[r²SCAN+D3(BJ)] ordered TaTe1.75S0.25 [Pm], biaxially strained by +4.5% in the (001) plane, cell otherwise fixed: ⟨d_NN⟩ = 2.733 Å, shortest Ta nearest-neighbour distance = 2.465 Å, longest Ta–X distance (X = first-shell neighbor) = 2.870 Å
[rev-vdW-DF2] CaAt2 [P-3m1]: polycrystalline shear modulus in the Voigt-Reuss-Hill approximation = 7.34 GPa, E_VRH = 18.55 GPa, elastic tensor component C11 = 28.65 GPa, elastic tensor component C12 = 7.91 GPa, elastic tensor component C13 = 7.07 GPa
[rev-vdW-DF2] NbSSe5Ti2 [P3m1]: E_form = -1.11 eV per atom
[PBEsol] Ir2Pb5 [C2/c]: mean atomic volume = 24.0 Å³ per atom
[PBEsol] bcc Fe [Im-3m], uniaxial strain ε = -2.4% along [111]: density of electronic states g(E) within roughly 0.2 eV on either side of the Fermi level = 0.942 states/eV per atom, average Fermi velocity = 4.218 10⁵ m/s, spin polarization ratio near the Fermi energy = 42.51 %, maximum local spin moment = 2.061 μB, MAE per atom (> 0 for easy axis) = -0.010 meV/atom, K_u = -0.145 MJ/m³; vs lab value: unstrained Fe (Im-3m): magnetic anisotropy constant 0.048 MJ/m³ (298 K); unstrained Fe (α, Im-3m): ordered moment 2.175 μB (for Fe, 300 K, spin moment)
[r2SCAN] GaSiV2 [P63/mmc]: E_form = -0.01 eV per atom
[PBEsol] Ta5NbMo6 [Immm], -3% biaxial strain in the (100) plane: mean atomic volume = 15.9 Å³ per atom
[PBEsol+D3(BJ)] CS8Si3 [C2] (remark: doubtful: it includes the strain energy of another functional's geometry): E_form = -0.37 eV per atom